Computed values

Crystal  Space group  Case  Method  Remark  Result
Sn3SbSe6  P21/m  (103) surface  r2SCAN+rVV10  perhaps lowered by a distortion  surface energy 0.2 J/m2
dolomite-type MgSn(BO<sub>3</sub>)<sub>2</sub> (10-14) surface  -  atoms: as cut  r2SCAN meta-GGA  -  semilocal ionisation energy 7.69 eV; semilocal electron affinity 2.96 eV
Zr<sub>2</sub>Ni<sub>3</sub> (100) surface  Cmcm, #63  slab: large  RPBE  -  adsorption energy of S by RPBE -3.46 eV
Ti2Sn  P63/mmc  (0001) surface  r2SCAN meta-GGA  -  surface energy 1.6 J/m2